Calculated properties

amorphous Si3N4 with 4.3 F and 4.3 NH per nm², surface N atom (bonded to H and 2 Si, and to B of the adsorbate; 0.8 Å below the adsorbate-free surface's top heavy atom) beside intact adsorbed BCl3, coverage 0.86 per nm² by HSE06 ΔSCF on r2SCAN+rVV10 geometries (remark: its lab check passed, but had no case like this; one small patch, and a learned potential made the glass; the surface is metastable, as it has a lower form) => N 1s BE (vs. E_vac of the adsorbate-free surface, one-point calibration to experiment) 404.31 eV, N 1s relative binding energy (substrate line set to zero) 1.40 eV
clean TiN(100) surface, surface N atom (bonded to 5 Ti, and to C of the adsorbate; level with the adsorbate-free surface's top heavy atom) beside intact adsorbed CF2, adsorbed at a surface density of 0.86 × 10¹⁴ per cm² by r2SCAN ΔSCF on r2SCAN+rVV10 geometries (remark: its lab check passed, but had no case like this) => N 1s BE (vs. E_F, one-point calibration to experiment) 397.92 eV, N 1s relative binding energy (substrate line set to zero) 0.70 eV, ΔBE_initial(N 1s) vs. substrate peak 0.22 eV, screening component of the substrate-referenced nitrogen 1s binding-energy shift 0.48 eV
aminated monoclinic HfO2(001) (bridging NH2: 3.8 nm⁻², bridging OH: 3.8 nm⁻²), surface N atom (bonded to 2 H, and to W of the adsorbate; 3.4 Å above the adsorbate-free surface's top heavy atom) beside reacted WF6 (split into F5H2NW (with NH2 from the slab, on Hf and O) and F (on Hf)), adsorbed at a surface density of 0.95 × 10¹⁴ per cm² by r2SCAN ΔSCF on r2SCAN+rVV10 geometries (remark: its lab check passed, but had no case like this; the surface is metastable, as it has a lower form; other products may be lower; less sure, as electrons probably drifted into a level that the hole pulls down) => N 1s BE (vs. E_vac of the adsorbate-free surface, one-point calibration to experiment) 403.05 eV
bare monoclinic ZrO2(-111), N atom (in C12H29N3Ta; bonded to 2 C and Ta; one of 2 alike) of reacted Ta(NtBu)(NEt2)3 (split into C12H29N3Ta (on O and Zr) and C4H10N (on Zr)), coverage 0.56 per nm² by HSE06 ΔSCF on r2SCAN+rVV10 geometries (remark: its lab check passed, but had no case like this; other products may be lower) => N 1s BE (vs. E_vac of the adsorbate-free surface, one-point calibration to experiment) 403.54 eV